Task: estimate the an estimate of Ce³⁺'s light (r2SCAN+U ΔSCF and a learned potential's force constants) result for LaGdCl6 (R3).
Answer: estimated Stokes shift of Ce³⁺ 0.13 eV and estimated width of each of Ce³⁺'s two emission bands at 300 K 143 meV